{"compound": "Si(111), with one H on each top Si atom, after adsorbing 3.5 HF per nm²", "system": "reaction HF(g) → HF(surface, split or whole), 1.15 nm² cell", "method": "RPBE//r²SCAN+rVV10", "remark": "r2SCAN+rVV10 missed its lab check on metals; a rebuilt layer, which a real surface needn't reach", "mean reaction energy (from zero up to this coverage) [eV]": -0.79, "mean reaction energy (from 2.6 per nm² up to this coverage) [eV]": -0.87}
{"compound": "Cl-adsorbed Mo(100) (θ = 1.3 Cl/nm², initially adsorbate-free surface)", "system": "reaction HCl(g) → Cl(surface) + 1/2 H2(g), 0.79 nm² cell", "method": "r²SCAN+rVV10", "remark": "this method missed its lab check; a rebuilt layer, which a real surface needn't reach; r2SCAN+rVV10's magnetism here may be an artefact", "mean reaction energy (from zero up to this coverage) [eV]": -2.50}